Computed values

formula  symmetry  case  theory  remark  result
tungsten carbide  P-6m2, no. 187  B_i, under 1 bar each of B2H6 and H2, if no compound forms  r2SCAN  not checked against measurements  log10 of the boron solubility (atoms per host atom) at 100 °C -5.8
4H-SiC  P63mc  Mg on Si's site next to interstitial C, in its lowest form at each charge  HSE06  it may have changed its form; not checked against measurements  formation enthalpy change of the defect in charge state 0 with -2% equibiaxial strain in the (001) plane 690 meV